Simulation summary

the reaction Mo(HN(CH3)2)(N(CH3)2)(NH)* → Mo(N(CH3)2)(NH)* + HN(CH3)2* on Mo/N-terminated β-Mo2N(001) was studied in rev-vdW-DF2 (remark: the barrier may be too low, as DFT didn't follow the whole path), where its Mo-N bond length in the transition state (breaking bond) equals 3.58 Å, its imaginary frequency of the transition state (magnitude, rigid slab) equals 52 1/cm, its net Bader charge on the adsorbate in the activated complex equals -0.60 e and its zero-point vibrational energy correction to the forward reaction barrier equals -0.10 eV.